Computed values

PBEsol ΔSCF on HSE06 geometries predicts that a Si atom (bonded to 3 O at 1.61 to 1.67 Å and 1 Si at 2.37 Å; 1.1 Å from the defect's centre; 2.1 Å into the amorphous SiO2 from the interface) at an O vacancy (charge -2; 2.0 Å into the amorphous SiO2 from the interface) in a stack of SiO2 on 4H-SiC(11-20) (remark: atoms' shifts narrowly missed their lab check; one small model of the interface; its carriers may lie in a trap of the stack's own; the defect has rebonded away from its first site; the frozen core made Si's shifts 12% too large in test molecules) has a final-state (screening) part of the Si 2p shift (relative to the same atom without the defect) of -0.31 eV.